{"compound": "MnCo7", "space_group": "Fm-3m", "system": "external pressure of 9 GPa", "method": "DFT-PBEsol", "density of states within about 0.2 eV of the Fermi level [states/eV per atom]": 1.452, "spin polarisation near the Fermi level [%]": -10.57, "largest spin moment on one atom [μB]": 1.632}
{"compound": "Mg3Al2SiO8", "space_group": "Cm", "system": "+0.5% biaxial strain in the (010) plane", "method": "mBJ", "computed band gap [eV]": 5.6}
{"compound": "CrMn3", "space_group": "Pm-3m", "method": "DFT-PBEsol", "elastic constant C44 [GPa]": 164.6, "Poisson's ratio (Hill average)": 0.334, "longitudinal speed of sound in a polycrystal [km/s]": 7.259, "transverse speed of sound in a polycrystal [km/s]": 3.628, "elastic Debye temperature [K]": 551.7}
{"compound": "NaLuRhSb", "space_group": "P4222", "method": "DFT (r2SCAN)", "computed band gap [eV]": 0.0}
{"compound": "CuIn3Sb2Se2", "space_group": "P-4m2", "method": "PET-OMAD-S (machine-learned potential)", "volume [Å³/atom]": 29}
{"compound": "CaCrNiAs2", "space_group": "I-4m2", "system": "spin-parallel state", "method": "DFT-PBEsol", "volume [Å³/atom]": 17}
{"compound": "Cr4Al", "space_group": "I4/m", "method": "DFT-PBEsol", "formation energy [eV/atom]": -0.1}
{"compound": "β-BaCu2S2", "system": "ε_[110] = +0.75%, uniaxial", "method": "PBE0", "computed smallest direct gap [eV]": 1.617, "experimental value": "unstrained BaCu2S2 (α, Pnma): band gap = 2.3 eV"}
{"compound": "VAu3", "space_group": "Pm-3m", "system": "spin-parallel state", "method": "DFT (r2SCAN)", "net magnetic moment [μB/atom]": 0.9}
{"compound": "Th4N2Bi2SO", "space_group": "C222", "system": "+1% biaxial strain in the (100) plane", "method": "hybrid DFT (HSE06)", "computed band gap [eV]": 0.6}
{"compound": "V5Si", "space_group": "Cmmm", "system": "+2% isotropic strain within the (001) plane", "method": "DFT-PBEsol", "computed band gap [eV]": 0.0}
{"compound": "NbCrN", "space_group": "P4/nmm", "system": "ε_[110] = +0.5%, uniaxial", "method": "rMS-RPBEl", "density of states within about 0.2 eV of the Fermi level [states/eV per atom]": 0.369, "energy relative to the unstrained cell [meV/atom]": 0.504, "uniaxial stress, positive in tension [GPa]": 3.145}
{"compound": "SrCu", "space_group": "Pm-3m", "method": "PET-OMAD-S (machine-learned potential)", "bulk modulus [GPa]": 32}
{"compound": "TiS", "space_group": "P-6m2", "system": "external pressure of 16 GPa", "method": "hybrid DFT (HSE06)", "computed band gap [eV]": 0.0}
{"compound": "Mg2Fe2Ge2N", "space_group": "C2/m", "system": "+1.5% isotropic strain within the (010) plane", "method": "DFT (r2SCAN)", "volume [Å³/atom]": 14}
{"compound": "LaNiRuSn2", "space_group": "P4/nmm", "method": "hybrid DFT (HSE06)", "remark": "doubtful: it includes the strain energy of another functional's geometry", "formation energy [eV/atom]": -0.6}
{"compound": "Cr2MoCu12", "space_group": "I4/m", "method": "PET-OMat-S (machine-learned potential)", "remark": "without LO-TO splitting", "highest zone-center phonon frequency [cm-1]": 249}
{"compound": "CaPb2Te3", "space_group": "Immm", "method": "DFT (LDA)", "formation energy [eV/atom]": -0.8}
{"compound": "Sb2InSe4Cl", "space_group": "C2/m", "method": "DFT-PBEsol", "lowest optical phonon at the zone centre (negative if imaginary) [cm⁻¹]": 38.89}
{"compound": "C8H6Se2", "space_group": "P2_1/c", "method": "B1WC", "computed smallest direct gap [eV]": 3.510}
{"compound": "AlBiO3", "space_group": "C2/m", "system": "+1% isotropic strain within the (001) plane", "method": "hybrid DFT (HSE06)", "computed band gap [eV]": 3.6}
{"compound": "Pb2SnC2", "space_group": "Imm2", "method": "r2SCAN+rVV10", "formation energy [eV/atom]": 1.1}
{"compound": "CSe2", "space_group": "P4_2/mnm", "method": "PET-OMAD-S+D3(BJ) (machine-learned potential)", "volume [Å³/atom]": 26}
{"compound": "CaLa2MnO6", "space_group": "R-3", "method": "AM05", "largest spin moment on one atom [μB]": 2.690}